r2SCAN gives Dy2 O4 Sr1 in Pnma (for T = 300 K) an a-axis lattice thermal conductivity of 3.0 W/(m K), a κ_ph ∥ b of 7.5 W/(m K) and a LTC along the c-axis of 3.0 W/(m K).
r²SCAN+U gives B3 La1 Ni1 O7 in Cmme (for T = 300 K) a lattice thermal conductivity κ_L of 11 W/(m K), an isotope-pure lattice thermal conductivity (LTC) of 11 W/(m K), a polycrystalline lattice thermal conductivity (100 nm grain size) of 7.0 W/(m K), a lattice thermal diffusivity α_L of 4.2 mm²/s, a C_V of 2.63 MJ/(m³ K) and a heat-capacity-weighted anharmonic phonon linewidth as a percentage of frequency of 1.0.
r2SCAN predicts that Mg3ZnO4 in P-43m (at 600 K) has a lattice thermal conductivity κ_L of 19 W/(m K), an isotope-pure lattice thermal conductivity (LTC) of 20 W/(m K), a polycrystalline lattice thermal conductivity (100 nm grain size) of 13 W/(m K), a lattice thermal diffusivity α_L of 5.8 mm²/s, a C_V of 3.23 MJ/(m³ K) and a heat-capacity-weighted anharmonic phonon linewidth as a percentage of frequency of 1.5.
r2SCAN gives Ca11 Fe2 N10 in Cm (for T = 300 K) an a-axis lattice thermal conductivity of 3.9 W/(m K), a κ_ph ∥ b of 2.6 W/(m K) and a LTC along the c-axis of 2.2 W/(m K).
r²SCAN+rVV10 predicts that Ba2HfSe2S2 in I4/mmm (at 300 K) has a lattice thermal conductivity κ_L of 2.3 W/(m K), an isotope-pure lattice thermal conductivity (LTC) of 2.3 W/(m K), a polycrystalline lattice thermal conductivity (100 nm grain size) of 1.8 W/(m K), a lattice thermal diffusivity α_L of 1.6 mm²/s, a C_V of 1.38 MJ/(m³ K) and a heat-capacity-weighted anharmonic phonon linewidth as a percentage of frequency of 3.3.
r2SCAN predicts that Ba2Mg(BO3)2 in R-3m (at 300 K) has a lattice thermal conductivity κ_L of 3.2 W/(m K), an isotope-pure lattice thermal conductivity (LTC) of 3.3 W/(m K), a polycrystalline lattice thermal conductivity (100 nm grain size) of 2.8 W/(m K), a lattice thermal diffusivity α_L of 1.4 mm²/s, a C_V of 2.29 MJ/(m³ K) and a heat-capacity-weighted anharmonic phonon linewidth as a percentage of frequency of 2.8.
r2SCAN gives Ba1 P3 Pt2 in P2_1/c (for T = 300 K) a lattice thermal conductivity κ_L of 2.6 W/(m K), an isotope-pure lattice thermal conductivity (LTC) of 2.6 W/(m K), a polycrystalline lattice thermal conductivity (100 nm grain size) of 1.8 W/(m K), a lattice thermal diffusivity α_L of 1.6 mm²/s, a C_V of 1.62 MJ/(m³ K) and a heat-capacity-weighted anharmonic phonon linewidth as a percentage of frequency of 1.5.
r²SCAN+rVV10 gives Bi1 N1 Sr3 in Pm-3m (for T = 600 K) a lattice thermal conductivity κ_L of 1.5 W/(m K), an isotope-pure lattice thermal conductivity (LTC) of 1.5 W/(m K), a polycrystalline lattice thermal conductivity (100 nm grain size) of 1.3 W/(m K), a lattice thermal diffusivity α_L of 1.0 mm²/s, a C_V of 1.45 MJ/(m³ K) and a heat-capacity-weighted anharmonic phonon linewidth as a percentage of frequency of 7.2.
r2SCAN predicts that B4 Ba1 Se7 in Pmn2_1 (for T = 300 K) has an a-axis lattice thermal conductivity of 2.6 W/(m K), a κ_ph ∥ b of 3.7 W/(m K) and a LTC along the c-axis of 4.1 W/(m K).
r2SCAN gives Ca2 Cu1 Mg2 P3 in P6_3/mmc (for T = 300 K) an a-axis lattice thermal conductivity of 6.0 W/(m K), a κ_ph ∥ b of 6.0 W/(m K) and a LTC along the c-axis of 3.7 W/(m K).
r²SCAN+rVV10 predicts that BaAs in P-62m (at 300 K) has a lattice thermal conductivity κ_L of 2.3 W/(m K), an isotope-pure lattice thermal conductivity (LTC) of 2.3 W/(m K), a polycrystalline lattice thermal conductivity (100 nm grain size) of 1.7 W/(m K), a lattice thermal diffusivity α_L of 2.0 mm²/s, a C_V of 1.13 MJ/(m³ K) and a heat-capacity-weighted anharmonic phonon linewidth as a percentage of frequency of 1.7.
r²SCAN+rVV10 gives Sr2SiTe2S2 in P21/m (at 300 K) an a-axis lattice thermal conductivity of 1.1 W/(m K), a κ_ph ∥ b of 1.1 W/(m K) and a LTC along the c-axis of 1.1 W/(m K).
r2SCAN gives NaGeNbO5 in P21/c (at 600 K) a lattice thermal conductivity κ_L of 1.5 W/(m K), an isotope-pure lattice thermal conductivity (LTC) of 1.5 W/(m K), a polycrystalline lattice thermal conductivity (100 nm grain size) of 1.5 W/(m K), a lattice thermal diffusivity α_L of 0.52 mm²/s, a C_V of 2.95 MJ/(m³ K) and a heat-capacity-weighted anharmonic phonon linewidth as a percentage of frequency of 7.3.
r²SCAN+U predicts that Au1 Cr1 F6 in R-3 (for T = 300 K) has a lattice thermal conductivity κ_L of 8.7 W/(m K), an isotope-pure lattice thermal conductivity (LTC) of 8.7 W/(m K), a polycrystalline lattice thermal conductivity (100 nm grain size) of 5.6 W/(m K), a lattice thermal diffusivity α_L of 3.1 mm²/s, a C_V of 2.78 MJ/(m³ K) and a heat-capacity-weighted anharmonic phonon linewidth as a percentage of frequency of 3.0.
r²SCAN+rVV10 predicts that ScBr3 in R-3 (at 600 K) has an a-axis lattice thermal conductivity of 1.2 W/(m K), a κ_ph ∥ b of 1.2 W/(m K) and a LTC along the c-axis of 0.36 W/(m K).
r2SCAN predicts that α-lithium oxide (for T = 600 K) has a lattice thermal conductivity κ_L of 10 W/(m K), an isotope-pure lattice thermal conductivity (LTC) of 10 W/(m K), a polycrystalline lattice thermal conductivity (100 nm grain size) of 9.2 W/(m K), a lattice thermal diffusivity α_L of 2.2 mm²/s, a C_V of 4.70 MJ/(m³ K) and a heat-capacity-weighted anharmonic phonon linewidth as a percentage of frequency of 5.2.
r²SCAN+rVV10 predicts that ordered CdTe0.5Se0.5 in P3m1 (for T = 300 K) has a lattice thermal conductivity κ_L of 3.4 W/(m K), an isotope-pure lattice thermal conductivity (LTC) of 3.5 W/(m K), a polycrystalline lattice thermal conductivity (100 nm grain size) of 1.9 W/(m K), a lattice thermal diffusivity α_L of 2.7 mm²/s, a C_V of 1.28 MJ/(m³ K) and a heat-capacity-weighted anharmonic phonon linewidth as a percentage of frequency of 3.4.
r2SCAN gives Ca5As4P4 in C2/m (at 300 K) a lattice thermal conductivity κ_L of 3.4 W/(m K), an isotope-pure lattice thermal conductivity (LTC) of 3.4 W/(m K), a polycrystalline lattice thermal conductivity (100 nm grain size) of 2.4 W/(m K), a lattice thermal diffusivity α_L of 2.1 mm²/s, a C_V of 1.59 MJ/(m³ K) and a heat-capacity-weighted anharmonic phonon linewidth as a percentage of frequency of 2.1.
r2SCAN predicts that Ga1 Mg1 O4 Rh1 in P4_122 (for T = 300 K) has a lattice thermal conductivity κ_L of 32 W/(m K), an isotope-pure lattice thermal conductivity (LTC) of 32 W/(m K), a polycrystalline lattice thermal conductivity (100 nm grain size) of 11 W/(m K), a lattice thermal diffusivity α_L of 11 mm²/s, a C_V of 2.82 MJ/(m³ K) and a heat-capacity-weighted anharmonic phonon linewidth as a percentage of frequency of 0.88.
r2SCAN gives α-gallium oxyhydroxide (for T = 600 K) an a-axis lattice thermal conductivity of 4.1 W/(m K), a κ_ph ∥ b of 8.0 W/(m K) and a LTC along the c-axis of 4.7 W/(m K).
r2SCAN predicts that Ca1 O8 Te1 Zr2 in Cmmm (for T = 300 K) has a lattice thermal conductivity κ_L of 10 W/(m K), an isotope-pure lattice thermal conductivity (LTC) of 11 W/(m K), a polycrystalline lattice thermal conductivity (100 nm grain size) of 6.8 W/(m K), a lattice thermal diffusivity α_L of 4.3 mm²/s, a C_V of 2.44 MJ/(m³ K) and a heat-capacity-weighted anharmonic phonon linewidth as a percentage of frequency of 2.8.
r²SCAN+rVV10 predicts that Ba3SnP3 in P21/c (at 600 K) has an a-axis lattice thermal conductivity of 0.43 W/(m K), a κ_ph ∥ b of 0.43 W/(m K) and a LTC along the c-axis of 0.52 W/(m K).
r2SCAN gives MgIn2HfO6 in R3 (at 600 K) a lattice thermal conductivity κ_L of 3.6 W/(m K), an isotope-pure lattice thermal conductivity (LTC) of 3.7 W/(m K), a polycrystalline lattice thermal conductivity (100 nm grain size) of 2.5 W/(m K), a lattice thermal diffusivity α_L of 1.1 mm²/s, a C_V of 3.20 MJ/(m³ K) and a heat-capacity-weighted anharmonic phonon linewidth as a percentage of frequency of 4.4.
r²SCAN+U predicts that Fe2 Mg1 O5 in Cmcm (for T = 300 K) has an a-axis lattice thermal conductivity of 6.0 W/(m K), a κ_ph ∥ b of 7.7 W/(m K) and a LTC along the c-axis of 8.4 W/(m K).